With r²SCAN, we obtain for cubic ErIrBe4 (F-43m) a ΔE$_{f}$ of -0.47 eV atom⁻¹.
With r²SCAN, we obtain for HgGaAlGeAs$_{4}$ (Pc) a ΔE$_{f}$ of -0.25 eV atom⁻¹.
Calculations on TaNiB2 (Pnma) with GGA-PBEsol yield a ΔE$_{f}$ of -0.68 eV atom⁻¹.
With r²SCAN, we obtain for BaPbTi2O6 (P3m1) a ΔE$_{f}$ of -2.96 eV atom⁻¹.
Calculations on InBi (P6$_{3}$/mmc) with r²SCAN yield a ΔE$_{f}$ of 0.12 eV atom⁻¹.
With r²SCAN, we obtain for Rh3PbGe2 (P-62m) a ΔE$_{f}$ of -0.39 eV atom⁻¹.
With r²SCAN, we obtain for CuFeSe$_{2}$ (P$\bar{4}$m2) a ΔE$_{f}$ of -0.36 eV atom⁻¹.
With HSE, we obtain for CaLaNb2O3N3 (Pm) a ΔE$_{f}$ of -2.15 eV atom⁻¹.
With r²SCAN+rVV10, we obtain for Li2MgGe2Te2Se2 (R-3m) a ΔE$_{f}$ of -0.68 eV atom⁻¹.
Calculations on CoOs$_{2}$P$_{6}$ (P$\bar{1}$) with r²SCAN yield a ΔE$_{f}$ of -0.55 eV atom⁻¹.
Calculations on LaSb$_{9}$As (P4/nmm) with GGA-PBEsol yield a ΔE$_{f}$ of -0.23 eV atom⁻¹.
With r²SCAN+rVV10, we obtain for Hg$_{2}$SiTe$_{4}$ (I$\bar{4}$) a ΔE$_{f}$ of -0.15 eV atom⁻¹.
Calculations on CsAgSe (P6$_{3}$/mmc) with r²SCAN+rVV10 yield a ΔE$_{f}$ of -0.82 eV atom⁻¹.
With r²SCAN0, we obtain for K2Hf3O6(O2) (P21/m) a ΔE$_{f}$ of -3.03 eV atom⁻¹.
With r²SCAN+rVV10, we obtain for TaFeRuIn (F-43m) a ΔE$_{f}$ of -0.13 eV atom⁻¹.
With HSEsol, we obtain for KSiH$_{3}$ (Pnma) a ΔE$_{f}$ of -0.17 eV atom⁻¹.
With r²SCAN, we obtain for LaFeC (P42/mmc) a ΔE$_{f}$ of -0.10 eV atom⁻¹.
With r²SCAN+rVV10, we obtain for Sc$_{2}$Ti$_{5}$Ge$_{2}$N$_{10}$ (P2/m) a ΔE$_{f}$ of -1.58 eV atom⁻¹.
Calculations on Be$_{18}$Si$_{5}$C$_{14}$ (P$\bar{4}$m2) with r²SCAN yield a ΔE$_{f}$ of -0.26 eV atom⁻¹.
With r²SCAN+U, we obtain for Bi$_{2}$MnTiO$_{6}$ (P1) a ΔE$_{f}$ of -2.08 eV atom⁻¹.
Experimentally, SiC (phase not stated) has a formation enthalpy of -15 kcal/mol (298 K). With r²SCAN, we obtain for SiC (R$\bar{3}$m) a ΔE$_{f}$ of 0.55 eV atom⁻¹.
Calculations on Rb2GeH2 (P-1) with r²SCAN yield a ΔE$_{f}$ of -0.13 eV atom⁻¹.
With r²SCAN, we obtain for Sc8N7 (Fm-3m) a ΔE$_{f}$ of -2.04 eV atom⁻¹.
Calculations on CdZnSn2GeTe5 (R3m) with r²SCANh yield a ΔE$_{f}$ of -0.32 eV atom⁻¹.
Calculations on BaCeAs2 (R-3m) with r²SCAN+rVV10 yield a ΔE$_{f}$ of -1.49 eV atom⁻¹.
With r²SCAN+rVV10, we obtain for Li2BiSbS4 (P2/m) a ΔE$_{f}$ of -0.81 eV atom⁻¹.
With rev-vdW-DF2, we obtain for LiMg2SbP (Cm) a ΔE$_{f}$ of -0.56 eV atom⁻¹.
With vdW-DF-cx, we obtain for ordered Ta$_{0.5}$Nb$_{0.5}$S$_{2}$ (P$\bar{6}$m2) a ΔE$_{f}$ of -1.13 eV atom⁻¹.
With HSE, we obtain for Ge$_{5}$P$_{6}$ (C2/m) a ΔE$_{f}$ of 0.01 eV atom⁻¹.
With GGA-PBEsol, we obtain for Cs$_{2}$Rb$_{4}$O (I4$_{1}$/acd) a ΔE$_{f}$ of -0.43 eV atom⁻¹.
With r²SCAN+rVV10, we obtain for ScIr$_{3}$B (Pm$\bar{3}$m) a ΔE$_{f}$ of -0.68 eV atom⁻¹.
With r²SCAN, we obtain for ordered Hf$_{2}$Te$_{0.5}$S$_{0.5}$ (P$\bar{3}$m1) (without spin polarization) a ΔE$_{f}$ of -0.81 eV atom⁻¹.